Q: What does HSE06 ΔSCF on r2SCAN+rVV10 geometries give for a surface In atom (bonded to 5 O, and to O of the adsorbate; 1.3 Å below the adsorbate-free surface's top heavy atom; one of 2 alike) beside reacted MoO2Cl2 (split into ClMoO2 (on In and O) and Cl (on In)) on bare bixbyite In2O3(111) (coverage 0.56 per nm²) (remark: its lab check passed, but had no case like this; its calibration, in a metal, may not carry over; other products may be lower)?
A: The binding energy E_b of the indium 3d5/2 level with respect to the vacuum level of the surface without adsorbates (calibrated to one measured line) is 449.49 eV.

Task: estimate the r2SCAN ΔSCF on r2SCAN+rVV10 geometries result for an In atom (bonded to 3 Cl, and to 2 O of the surface) of intact adsorbed InCl3 on amorphous InGaZnO4 with 6.9 OH groups/nm² (0.86 nm⁻² coverage) (remark: its lab check passed, but had no case like this; one small patch, and a learned potential made the glass; the surface is metastable, as it has a lower form; partly dissociated, with a bond stretched by over 18%; its calibration, in a metal, may not carry over; a bond of the surface opens).
Answer: binding energy E_b of the indium 3d5/2 level with respect to the vacuum level of the surface without adsorbates (calibrated to one measured line) 450.32 eV